At the r²SCAN+rVV10//rev-vdW-DF2 level, Mo(321) with adsorbed CH₂NH (remark: the same calculation in rev-vdW-DF2 missed its lab check on binding energies) shows a Gibbs adsorption energy within the harmonic approximation at 200 °C and 10 Pa of -1.68 eV, a Gibbs adsorption energy within the harmonic approximation at 300 °C and 10 Pa of -1.41 eV and a Gibbs adsorption energy within the harmonic approximation at 400 °C and 10 Pa of -1.15 eV. According to RPBE//rev-vdW-DF2, Ru(10-15) with adsorbed NHNH (remark: the same calculation in rev-vdW-DF2 missed its lab check on binding energies) has a Gibbs adsorption energy within the harmonic approximation at 200 °C and 10 Pa of -0.73 eV, a Gibbs adsorption energy within the harmonic approximation at 300 °C and 10 Pa of -0.46 eV and a Gibbs adsorption energy within the harmonic approximation at 400 °C and 10 Pa of -0.19 eV.